## monoclinic SnV4O12 (C2), p-type carriers
HSE06 + SOC results
remark: The holes are so heavy that they may hop rather than move in bands, which the calculation assumes
Seebeck coefficient α for a doping density of 1e+18/cm³ at 600 K: 796 μV/K
Seebeck coefficient α for a doping density of 1e+19/cm³ at 600 K: 598 μV/K
Seebeck coefficient α for a doping density of 1e+20/cm³ at 600 K: 400 μV/K
Seebeck coefficient α for a doping density of 1e+21/cm³ at 600 K: 203 μV/K

## orthorhombic Bi2O2(SeO4) (Ccce), p-type carriers
r2SCAN + SOC results
Seebeck coefficient α for a doping density of 1e+18/cm³ at 600 K: 746 μV/K
Seebeck coefficient α for a doping density of 1e+19/cm³ at 600 K: 547 μV/K
Seebeck coefficient α for a doping density of 1e+20/cm³ at 600 K: 349 μV/K
Seebeck coefficient α for a doping density of 1e+21/cm³ at 600 K: 156 μV/K

## monoclinic Ag2PO3F (C2/c), p-type carriers
r2SCAN + SOC results
remark: The undoped crystal's own electrons and holes change the coefficient by 10 μV/K or more up to 10¹⁸ per cm³ at 900 K, and the second set's often at heavier doping and lower temperature too. Those values hang on the gap, and on giving electrons and holes the same relaxation time. r2SCAN usually makes a gap too narrow. HSE06 gives these bands a gap of 2.65 eV; The holes are so heavy that they may hop rather than move in bands, which the calculation assumes
Seebeck coefficient α for a doping density of 1e+18/cm³ at 600 K: 791 μV/K
Seebeck coefficient α for a doping density of 1e+19/cm³ at 600 K: 593 μV/K
Seebeck coefficient α for a doping density of 1e+20/cm³ at 600 K: 394 μV/K
Seebeck coefficient α for a doping density of 1e+21/cm³ at 600 K: 190 μV/K

## BaCaO2 (Pnma), holes
r2SCAN + SOC results
Seebeck coefficient α for a doping density of 1e+18/cm³ at 600 K: 702 μV/K
Seebeck coefficient α for a doping density of 1e+19/cm³ at 600 K: 504 μV/K
Seebeck coefficient α for a doping density of 1e+20/cm³ at 600 K: 310 μV/K
Seebeck coefficient α for a doping density of 1e+21/cm³ at 600 K: 138 μV/K